Simulation summary

When a surface Al atom (bonded to 8 Al, and to O of the adsorbate; level with the adsorbate-free surface's top heavy atom; one of 2 alike) beside the adsorbed product of the step OMe* → H2C=O* + H* (earlier: OMe is adsorbed alone) on bare Al(111) surface (0.91 nm⁻² coverage) is calculated with r2SCAN on r2SCAN+rVV10 geometries (remark: the product may have lower forms), the Al Bader charge (ground state) is 0.61 e and the Bader charge of Al with the core hole (hole charge included) is -0.64 e.
When Sc on Si's site next to interstitial O in 4H-SiC (space group P63mc) (4H polytype, charge 0, Cs symmetry, local vibrational mode: the 2nd highest of 2, mostly of atoms other than the defect's O) is calculated with PBEsol at r2SCAN's lattice (remark: may lie within the host's longitudinal optical band), the ν_harm is 963 cm-1.